Simulation summary

Crystal & System & Functional & Remark & ²⁹Si Fermi contact term [MHz] & ²⁹Si anisotropic HFCC A_aniso (A∥ = A_iso + 2A_aniso) [MHz] \\
\hline
silicon & Pt at a substitutional site (Pt(Si)), charge +1, spin 1/2, about C3v symmetry, nucleus: Si with 4 Si at 2.35 to 2.37 Å, 6.04 Å from the atom with the most spin, mean of 3 alike & HSE06 & the isotropic part lacks core polarization & -22.6 & -5.24 \\